First-principles data

With SevenNet-l3i5+D3(BJ) (machine-learned potential), we obtain for Bi2 Ga4 Se1 Sn1 (I-42m) a formation energy of 0.00 eV/atom. Calculations on O3 Sb1 Sc1 (R3m) with r²SCAN yield a formation energy of -2.62 eV/atom. Calculations on Ag1 Ba1 Sc1 Se3 (Cmcm) with optB86b-vdW (remark: doubtful: it includes the strain energy of another functional's geometry) yield a formation energy of -1.48 eV/atom. Calculations on SrSnSe2 (Cm) with vdW-DF-C09 (remark: doubtful) yield a formation energy of -1.41 eV/atom. With DFT-LDA, we obtain for I4 K1 Rb2 Tl1 (P2/m) a formation energy of -1.52 eV/atom. Calculations on Ag2 Ca1 Cl6 Sn1 (R3) with revTPSS (remark: doubtful: it includes the strain energy of another functional's geometry) yield a formation energy of -1.16 eV/atom. With SevenNet-0 (machine-learned potential), we obtain for Ir1 Lu1 Si3 (I4mm) a formation energy of -0.72 eV/atom. Calculations on Hf2 N2 Se1 (P63/mmc) with r²SCAN yield a formation energy of -1.90 eV/atom.